r2SCAN with HSE06 band edges predicts that Hg on Cd's site in HgCd2O3 (space group R-3m) has a transition level above valence band (+1/0) of 0.29 eV and a transition level below conduction band (+1/0) of 1.03 eV.
r2SCAN with HSE06 band edges gives O on P's site in Mg2SnSiP4 (space group I-4) (in the growth that favours it most) a formation energy with Fermi level at valence band top (charge +1) of 1.22 eV, a formation energy with Fermi level at valence band top (charge 0) of 2.16 eV and a formation energy with Fermi level at valence band top (charge -1) of 3.44 eV.
HSE06 predicts that a Mg-site vacancy in ordered Mg0.5Cd0.5O (space group #166) has a transition level above valence band (+2/-1) of 0.70 eV, a transition level below conduction band (+2/-1) of 2.23 eV, a transition level above valence band (-1/-2) of 0.80 eV and a transition level below conduction band (-1/-2) of 2.13 eV.
r2SCAN+rVV10 with HSE06 band edges predicts that S vacancy in Bi2Se2S (space group R3m) (in the growth that favours it most) (remark: further charges may be stable) has a formation energy with Fermi level at valence band top (charge +2) of -0.85 eV, a formation energy with Fermi level at valence band top (charge +1) of 0.15 eV and a formation energy with Fermi level at valence band top (charge 0) of 0.94 eV.
r2SCAN predicts that Sr3Hg2 (310) (space group #127) (Hg-terminated, with Sr beneath) has a surface energy of 0.5 J/m².
r2SCAN+rVV10 predicts that C8HN4O2Rb (100) (space group #14) (OH-terminated, with RbCN2 beneath) has a theoretical gap at face of 1.59 eV.
r2SCAN gives Sr13Si14O (100) (space group #12) (terminated by 2 Sr, with Sr beneath) a tensile surface stress averaged over directions of 0.8 N/m.
HSE06 on a learned potential's paths gives interstitial Zn (Zn_i) diffusion in ordered ZnTe0.125Se0.875 (space group #216) (ion charge: 2, path: the easiest) a migration barrier of 0.57 eV.
r2SCAN predicts that WRu6Al5 (021) (space group #65) (Ru-terminated, with Al, Ru, Al, Ru, Al, Ru and W beneath) has a work function of 4.5 eV.
r2SCAN+rVV10 with HSE06 band edges gives a Br-site vacancy in Hg2PBrCl (space group #12) (atomic chemical potentials pinned by the products of host decomposition) a formation energy with Fermi level in mid gap of 0.01 eV.
r2SCAN+U+rVV10 gives the (100) surface of Mn(OH)Cl (space group Pnma) (ending in OHCl over Mn) a surface energy of 0.5 J/m².
r2SCAN gives La on Zr's site next to N on O's site in monoclinic ZrO2 (space group P21/c) (remark: the host may rearrange around La_Zr–N_O(+6); La_Zr–N_O(+6) may not be converged; the host may rearrange around La_Zr(+1)) a binding energy (positive if they attract) (La_Zr(+1) + N_O(+5) → La_Zr–N_O(+6)) of 0.89 eV.
r2SCAN gives CoSbS (110) (space group #198) (terminated by a half-occupied layer of S, with Co beneath, from the bulk band edges) an electron affinity of 4.4 eV.
r2SCAN+rVV10 with HSE06 band edges predicts that an As self-interstitial in InAl2As3 (space group #9) (remark: further charges may be stable) has a transition level above valence band (+3/+2) of 0.20 eV, a transition level below conduction band (+3/+2) of 1.84 eV, a transition level above valence band (+2/+1) of 0.22 eV, a transition level below conduction band (+2/+1) of 1.81 eV, a transition level above valence band (+1/0) of 0.57 eV and a transition level below conduction band (+1/0) of 1.47 eV.
r2SCAN gives an electron trapped by its own lattice distortion in TmMoO4F (space group #12) a trapping energy of 0.98 eV, a level below conduction band of 2.35 eV, a distortion energy of 1.37 eV and a hopping barrier of 0.55 eV.
r2SCAN gives L21 Co2FeGa (110) (Co2FeGa-terminated, with Co2FeGa beneath) a surface energy of 2.2 J/m².